Ga$_4$ZnHgS$_8$ (C2, #5), at 6 GPa | PBE | lattice constant a 11.79 angstrom | b lattice parameter 5.121 angstrom | unit-cell edge length c 10.23 angstrom | ρ 4.777 g/cm³ | mean nearest-neighbour distance 2.299 angstrom | shortest S–neighbor distance in the first coordination shell 2.277 angstrom